Calculated properties

r2SCAN+rVV10 predicts that a tantalum dopant on a tungsten site in WK2O3S (P-1, #2) (1/4 substitution) has a net μ_spin per cell of 1 Bohr magnetons and a maximum site-projected spin moment of 0.434 Bohr magnetons.
DFT (PBEsol) gives an arsenic dopant on an oxygen site in bixbyite Y2O3 (1/24 substitution) a net μ_spin per cell of 1 Bohr magnetons and a maximum site-projected spin moment of 0.265 Bohr magnetons.
DFT (PBEsol) gives a calcium dopant on a barium site (site 2 of 2) in Fe2ZrBa3O9 (P-3m1, #164) (1/9 substitution) (remark: doubtful: the moment doesn't fit the electron count, so bands are partly filled on this k-mesh) a net μ_spin per cell of 21.89 Bohr magnetons and a maximum site-projected spin moment of 3.119 Bohr magnetons.
HISS predicts that the neutral oxygen interstitial in Ni6PtMn5 (Pmmm, #47) (24-atom supercell) has a net μ_spin per cell of 50.3 Bohr magnetons.
MS0 predicts that neutral antisite silver on the arsenic sublattice (site 2 of 2) in AgBa8As5 (I-4, #82) (28-atom supercell) has a net μ_spin per cell of 1.999 Bohr magnetons and a maximum site-projected spin moment of 0.034 Bohr magnetons.
LDA+U gives a manganese dopant on a tin site in Sn2Sr3O7 (Cmcm, #63) (1/8 substitution) a net μ_spin per cell of 3 Bohr magnetons and a maximum site-projected spin moment of 3.026 Bohr magnetons.
vdW-DF-cx predicts that a titanium dopant on a bismuth site in VBiZn2O6 (P-1, #2) (1/4 substitution) has a net μ_spin per cell of 1 Bohr magnetons and a maximum site-projected spin moment of 0.720 Bohr magnetons.
DFT (r2SCAN) predicts that a platinum dopant on a zinc site in ZnO (F-43m, #216) (1/16 substitution) (remark: doubtful) has a net μ_spin per cell of 2.031 Bohr magnetons.
AK13 predicts that Mn substituting for Ga (site 1 of 3) in Ga7Te10 (R32) (1 in 14) has a net μ_spin per cell of 4 Bohr magnetons and a maximum site-projected spin moment of 4.331 Bohr magnetons.
N12 gives a neutral indium vacancy (site 1 of 2) in In2KCsI4 (P2/m, #10) (32-atom supercell) a net μ_spin per cell of 0.932 Bohr magnetons and a maximum site-projected spin moment of 0.053 Bohr magnetons.
DFT (r2SCAN) predicts that Y substituting for Zr in MgZrNb2O8 (P2) (1 in 4) has a net μ_spin per cell of 1 Bohr magnetons and a maximum site-projected spin moment of 0.203 Bohr magnetons.
DFT (r2SCAN) predicts that an antimony dopant on a cadmium site (site 1 of 2) in Zn5Cd2S7 (Cm, #8) (1/4 substitution) has a net μ_spin per cell of 1 Bohr magnetons and a maximum site-projected spin moment of 0.328 Bohr magnetons.
DFT (PBEsol) gives neutral interstitial hydrogen in Ba2NH (R3m, #160) (28-atom supercell) (remark: doubtful) a net μ_spin per cell of 0.273 Bohr magnetons and a maximum site-projected spin moment of 0.004 Bohr magnetons.
HISS predicts that a niobium dopant on a vanadium site in V2Cu2MgO8 (C2/m, #12) (1/4 substitution) (remark: not the ground state) has a net μ_spin per cell of 4 Bohr magnetons and a maximum site-projected spin moment of 0.766 Bohr magnetons.
DFT (PBEsol) gives an antimony dopant on a magnesium site in Mg6SiO8 (Fm-3m, #225) (1/12 substitution) (remark: doubtful) a net μ_spin per cell of 0.292 Bohr magnetons and a maximum site-projected spin moment of 0.051 Bohr magnetons.
DFT (PBEsol) gives a neutral As interstitial in CsMg2Cd2As3 (Pmmm) (32-atom cell) (remark: doubtful) a net μ_spin per cell of 0.333 Bohr magnetons and a maximum site-projected spin moment of 0.062 Bohr magnetons.